First-principles data

## NiV (P2/m)
SevenNet-l3i5 (machine-learned potential) results
formation energy: -0.2 eV atom⁻¹

## Cl$_{4}$CuSc (I$\bar{4}$)
r²SCAN results
volumetric mass density: 2.589 g cm⁻³
mean distance to the closest neighbouring atom: 2.314 Å
lattice parameter c: 10.57 Å
⟨d⟩ from the Sc site to its 4 NNs: 2.359 Å

## rhombohedral antimony, under biaxial strain of -0.5% in the (11$\bar{2}$0) plane
PBEsol+SOC results
calculated bandgap energy: 0.0 eV
experiment: unstrained Sb (amorphous): band gap = 0.1 eV

## HfTiSnO6 (P312), at 1.5 GPa
PBEsol results
lowest q = 0 optical phonon frequency ν$_{opt}$ (minus sign if imaginary): 63.49 cm⁻¹
average high-frequency dielectric constant: 5.612
n$_{avg}$ (long-wavelength limit, mean over directions): 2.369
signed birefringence (n$_{ε}$ − n$_{ω}$): -0.224

## Co$_{2}$CuNb$_{3}$ (P$\bar{3}$m1), +2% strain along [11$\bar{2}$0], no Poisson relaxation
HSE06 results
calculated bandgap energy: 0.0 eV

## ordered Cs$_{0.5}$Rb$_{1.5}$S (P$\bar{4}$m2), cell parameters taken from CsRb$_{3}$Se$_{2}$
HSE03 results
calculated bandgap energy: 2.4 eV

## PSeV (Immm)
r²SCAN results
remark: doubtful
formation energy: -0.6 eV atom⁻¹

## ordered Cd$_{0.6}$Zn$_{0.4}$S (I$\bar{4}$m2)
BLYP results
calculated bandgap energy: 1.3 eV

## Ca$_{2}$S$_{3}$Sn (P$\bar{3}$m1)
HSE06 results
calculated bandgap energy: 2.3 eV

## Rh$_{3}$Sn (P6$_{3}$/mmc)
AM05 results
volume: 15 Å3/atom

## In$_{2}$O$_{6}$SnSr (R$\bar{3}$)
HSE06+BSE results
BSE refractive index at 589 nm: 1.953

## Ag$_{3}$BiMg$_{2}$O$_{6}$ (C2/m)
HSE06 results
calculated bandgap energy: 1.6 eV